Simulation summary

1. amorphous InGaZnO4 of low density (4.75 g/cm³), O atom (neighbours Ga at 1.86 Å (which has 3 O), Zn at 2.01 Å (4 O), In at 2.22 Å (5 O); 3.04 Å from the defect) at an O vacancy (charge +1; the missing O was bonded to 2 In and 1 Ga; nearest metals Ga at 1.8 Å, In at 2.3 Å, In at 2.6 Å, Zn at 2.7 Å and Ga at 3.1 Å): HSE06 on r2SCAN geometries (remark: not checked against measurements; a learned potential made the glass; this form is never the stable one in HSE06) one-third of the trace of the ¹⁷O hyperfine tensor -40.5 MHz, smallest-magnitude principal value of the ¹⁷O hyperfine tensor -27.2 MHz, intermediate-magnitude principal component of the oxygen-17 hyperfine interaction -27.8 MHz, largest-magnitude principal value of the ¹⁷O hyperfine tensor -66.5 MHz